{"compound": "NH2/NH-terminated amorphous Si3N4 (4.3 NH2/nm², 4.3 NH/nm²)", "system": "reaction [C5H7O2]* + MoCp2H2 → H* + [C5H7O2]MoH(C5H5)2 (MoCp2H2 = bis(cyclopentadienyl)dihydridomolybdenum) at a full inhibitor layer of acetylacetone (enol) (bound by Hacac + NH2* → C5H7O2* + NH3; 3.4 per nm²), 1.16 nm² supercell", "method": "HSE06-D3(BJ)//r2SCAN+rVV10", "remark": "not checked against measurements; a structure isn't fully relaxed; from a constrained structure, not a true saddle; its edge-sharing tetrahedra may be unusually reactive; one patch of a glass that a learned potential made; the slab has a lower form", "energy of the transition state with respect to the separated reactants [eV]": 5.82, "energy barrier with respect to the adsorbed state [eV]": 6.52}
{"compound": "densified form of amorphous SiO2", "system": "one CH4 molecule", "method": "r2SCAN+rVV10", "remark": "not checked against measurements; the glass is a bond-switching model", "insertion energy at the most favorable site (from the gas phase, negative when bound, median across 5 cells) [eV]": 0.03, "ΔE_sol with ZPE (most stable site, relative to the free gas, < 0 if bound, median of 5 cells) [eV]": 0.14}
{"compound": "amorphous InGaZnO4 generated with a cooling rate of 270 K/ps", "system": "Ga atom (bonded to 4 O; 3.67 Å from the defect) at an O vacancy holding two H (charge +2; as one H on metal and a hydroxyl; the missing O was bonded to 2 In and 2 Zn; nearest metals Zn at 1.7 Å, Zn at 1.9 Å, In at 2.9 Å, In at 3.4 Å and Ga at 3.5 Å)", "method": "LAK on r2SCAN geometries", "remark": "such values missed their lab check; a learned potential made the glass; includes a lasting rearrangement of the glass", "quadrupole interaction constant C_Q of the ⁷¹Ga nucleus [MHz]": -18.5}
{"compound": "Ti(N(CH3)2)3 adsorbed on Si-terminated TiSi(210) (axes b < c < a)", "method": "r2SCAN+rVV10//rev-vdW-DF2", "remark": "the same calculation in rev-vdW-DF2 missed its lab check", "formation energy ΔEf with respect to solid titanium and gaseous CH4, NH3 and H2 [eV]": 2.43}
{"compound": "hydroxylated m-ZrO2(-111) surface (4.5 bridging OH/nm²)", "system": "bis(ethylcyclopentadienyl)ruthenium adsorbed on a full inhibitor layer of (dimethylamino)trimethylsilane (bound by SiMe3(NMe2) + H* → SiC3H9* + C2H7N; 3.0 per nm²), less one molecule per cell,, 1.33 nm² supercell", "method": "r2SCAN+rVV10", "remark": "not checked against measurements", "molecular adsorption energy (negative if bound) [eV]": -1.05}
{"compound": "a-HfO2 with an OH site density of 6.7 sites/nm²", "system": "reaction O-H* + HfCp2Me2 → O-Hf(C5H5)Me2* + CpH (HfCp2Me2 = bis(cyclopentadienyl)dimethylhafnium) at a full inhibitor layer of bis(dimethylamino)dimethylsilane (bound by SiMe2(NMe2)2 + H* → SiC4H12N* + C2H7N; 1.7 per nm²), 1.19 nm² supercell", "method": "ωB97M-V//r2SCAN+rVV10", "remark": "not checked against measurements; from a constrained structure, not a true saddle; includes a rearrangement of the surface; one patch of a glass that a learned potential made; the true top may be higher", "energy of the transition state with respect to the separated reactants [eV]": 1.74, "energy barrier with respect to the adsorbed state [eV]": 2.50, "shift of the transition-state energy by the inhibitor, inhibited less uninhibited surface, each at its best site [eV]": 1.70}
{"compound": "bare Cu(111) surface", "system": "surface Cu atom (bonded to 9 Cu, and to Mo of the adsorbate; level with the adsorbate-free surface's top heavy atom) beside the adsorbed product of the step MoO2Cl2 → MoO2Cl* + Cl*, areal coverage of 1.14 per square nanometer", "method": "r2SCAN on r2SCAN+rVV10 geometries", "remark": "the product may have lower forms", "ground-state q_Bader(Cu) [e]": -0.19, "net Bader charge of the core-ionized copper atom, core-hole charge included [e]": 0.30}
{"compound": "F⁻ production by DEA to gas-phase SFBr with SBr as the neutral fragment", "method": "CCSD(T)//ωB97X-D3(BJ)", "remark": "not checked against measurements", "Eth (thermochemical, 0 K) [eV]": 0.05}
{"compound": "AlN(10-10), with one F on each top Al and one H on each top N", "system": "Hf atom (bonded to 4 Cl, and to 2 F of the surface) of intact adsorbed HfCl4, areal coverage of 1.08 per square nanometer", "method": "PBEsol ΔSCF on r2SCAN+rVV10 geometries", "remark": "not checked against measurements; less sure for a transition metal in a compound", "Hf 4f7/2 chemical shift referenced to the hafnium atom bonded to 4 Cl in the free HfCl4 molecule [eV]": -1.23}
{"compound": "oxidation of the Ge–H bond in the SiGe cluster model Ge(GeH3)2(SiH3)–H by H2O2 in aqueous solution", "system": "single-step oxidation in 1 M etchant, 3 extra water molecules treated explicitly", "method": "LC-ωPBE-D3(BJ)/SMD//B3LYP-D4", "remark": "this method missed its lab check; B3LYP-D4 and ωB97M-V disagree, so the saddle may be misplaced; ωB97M-V's barriers for Ge and SiGe are far above those from measured etch rates", "Gibbs free energy barrier at 25 °C (largest rise from the reactants or any preceding minimum) [kJ/mol]": 178.1, "log10 of the pseudo-first-order Eyring rate constant per bond in s⁻¹ at 25 °C and 1 mol/L etchant": -18.4}
{"compound": "V_O near the a-Al2O3/a-In3GaZn2O8 interface", "system": "5.1 Å into the amorphous Al2O3 from interface 2, total charge 0, reaction: the O vacancy + H2 → 2 H on its cations", "method": "HISS", "remark": "one path at one site in one model; not checked against measurements", "forward barrier height [eV]": 1.01, "energy of the transition state relative to the final state [eV]": 1.85, "reaction energy [eV]": -0.84}
{"compound": "amorphous mixed oxide of indium, gallium and zinc in the atomic proportions 4:2:3", "system": "In atom (neighbours O at 2.15, 2.17, 2.18, 2.20, 2.22 and 2.25 Å; nearest metal Zn at 2.98 Å; 4.58 Å from the defect) at interstitial H (charge 0; as H on metal; nearest metals Zn at 1.8 Å, Ga at 2.6 Å, Zn at 2.8 Å, In at 2.8 Å and In at 3.1 Å)", "method": "HSE06 on r2SCAN geometries", "remark": "a learned potential made the glass; the structure isn't a minimum in HSE06; this form is never the stable one in HSE06", "atomic s spin population ρs in the PAW sphere [electrons]": 0.002, "atomic p spin population (PAW sphere) [electrons]": 0.003, "d component of the site-projected spin magnetisation (PAW sphere) [electrons]": 0.002}
{"compound": "polar Pca2₁ phase of HfO2 with 3.12 cat.% Sr and compensating vacancies on 1.56% of O sites", "system": "(001) film, biaxial strain ε = 0%, one quasi-random cation arrangement in a Hf31SrO63 cell", "method": "DFT-r2SCAN", "remark": "not checked against measurements", "cell length a [Å]": 5.259, "lattice constant b [Å]": 5.035, "lattice parameter c [Å]": 5.083}
{"compound": "dipolar dissociation (DD) channel e⁻ + SO(OH)2 → O⁻ + [S(OH)2]⁺ + e⁻ (gas phase)", "system": "parent molecule: sulfurous acid", "method": "PBE0-D3(BJ)//ωB97X-D3(BJ)", "remark": "not checked against measurements", "Eth (thermochemical, 0 K) [eV]": 12.24}
{"compound": "anation of [Fe(H2O)6]³⁺ by NCS⁻ in aqueous medium to yield [Fe(NCS)(H2O)5]²⁺ and H2O", "system": "ligand, in any protonation state: thiocyanate", "method": "ωB97M-V/SMD//B3LYP-D4 with 12 explicit outer waters", "remark": "this method missed its lab check; the method's mean absolute error on like measurements is 1.8 log units", "lg K for complex formation at 25 °C": 0.6, "standard-state reaction Gibbs free energy (25 °C) [kJ/mol]": -3.7}
{"compound": "amorphous mixed oxide of indium, gallium and zinc in the atomic proportions 1:1:4", "system": "O atom (bonded to 1 Ga and 3 Zn; 2.81 Å from the defect) at interstitial H (charge -1; as a hydroxyl; nearest metals Ga at 2.4 Å, Zn at 2.5 Å, Zn at 2.6 Å, Ga at 2.8 Å and Ga at 3.0 Å)", "method": "DFT-r2SCAN", "remark": "such values missed their lab check; a learned potential made the glass; it may ionize in a larger cell; metals trap two of the electrons, and in HSE06 such forms are almost never as stable as charge +1", "C_Q (e²qQ/h) of ¹⁷O [MHz]": 2.35, "EFG asymmetry parameter η": 0.79}
{"compound": "Sn-doped InGaZnO4 (R3m, 4% of Ga sites, 4.9×10²⁰ cm⁻³)", "system": "host crystal with unmixed Ga and Zn layers at its undoped r2SCAN lattice constants, regularly spaced neutral dopants, without spin-orbit effects", "method": "LAK on r2SCAN geometries", "remark": "not checked against measurements", "free-electron density normalized to the dopant density (n/N_dop)": 1}
{"compound": "the gas-phase dissociative ionization e⁻ + BMe2(SiCl3) → BMe2⁺ + SiCl3 + 2 e⁻", "method": "r2SCAN-D4//ωB97X-D3(BJ)", "remark": "not checked against measurements", "Eth (thermochemical, 0 K) [eV]": 9.62}
{"compound": "SiCl3CH2CHCH2_ads → SiCl2CH2CHCH2_ads + Cl_ads on silicon-terminated CoSi2(111)", "method": "optB88-vdW//rev-vdW-DF2", "remark": "the same calculation in rev-vdW-DF2 missed its lab check", "energy barrier for the surface reaction from the adsorbed initial state [eV]": 1.01, "TS energy vs. gas-phase reactant [eV]": 0.30}
{"compound": "gaseous CF3COMe", "system": "name: 1,1,1-trifluoroacetone", "method": "ωB97X-D3(BJ)", "Hirshfeld group charge of CH3 [e]": 0.10, "lowest Hirshfeld charge on any C atom not bonded to H [e]": 0.12, "most positive Hirshfeld partial charge on any carbon atom not bound to hydrogen [e]": 0.21, "Hirshfeld charge q(O) [e]": -0.21, "lowest F Hirshfeld atomic charge [e]": -0.08, "Hirshfeld charge of the most positive fluorine atom [e]": -0.06}
{"compound": "an isolated pair of neutral Zr and Nb atoms", "system": "lowest electronic state found, spin-unrestricted", "method": "scalar-relativistic r2SCAN", "mean-square total spin ⟨S²⟩ at a distance of 0.7 Å": 0.75, "mean-square total spin ⟨S²⟩ at a distance of 0.8 Å": 0.75, "mean-square total spin ⟨S²⟩ at a distance of 0.9 Å": 0.76, "mean-square total spin ⟨S²⟩ at a distance of 1 Å": 0.76, "mean-square total spin ⟨S²⟩ at a distance of 1.1 Å": 0.75, "mean-square total spin ⟨S²⟩ at a distance of 1.2 Å": 0.75}
{"compound": "an isolated pair of neutral Al and Cl atoms", "system": "lowest electronic state found, classical scattering by the repulsive part of the potential, Cl striking Al at rest, by laboratory energy", "method": "scalar-relativistic r2SCAN", "remark": "not checked against measurements", "cross-section for nuclear stopping at an energy of 231 eV [eV Å²]": 344, "cross-section for nuclear stopping at an energy of 694 eV [eV Å²]": 538, "cross-section for nuclear stopping at an energy of 2314 eV [eV Å²]": 814, "cross-section for nuclear stopping at an energy of 6942 eV [eV Å²]": 998}
{"compound": "anatase TiO2 with 3 Sn for Ti in 8 formula units", "system": "one quasi-random cell, stress-free, space group P2", "method": "r2SCAN+rVV10", "remark": "not checked against measurements", "average Sn–ligand bond length [Å]": 2.043, "CN_eff(Sn)": 6, "average Ti–ligand bond length [Å]": 1.955, "CN_eff(Ti)": 5.9}
{"compound": "single Sr adatom on freestanding graphene with a divacancy passivated by 4 H atoms, one per edge atom", "system": "at the global minimum of the potential energy surface", "method": "r2SCAN+rVV10", "vertical distance from the sheet midplane [Å]": 1.60, "Bader charge of Sr [e]": 1.52, "Hirshfeld spin moment of Sr [Bohr magnetons]": 0.00, "M_tot [Bohr magnetons]": 0, "nearest-neighbour Sr–C distance [Å]": 2.70}